Computed values

Formula	Functional	Remark	Forward barrier from the local minimum just before the transition state [eV]	Reverse barrier from the local minimum just after the transition state [eV]
*CH2CCHCCH2 → *CH2CCHCCH + *H over Mo(111)	non-spin-polarized r2SCAN+rVV10//rev-vdW-DF2 in VASP	the same calculation in rev-vdW-DF2 missed its lab check; these minima needn't be the lowest	0.121	0.297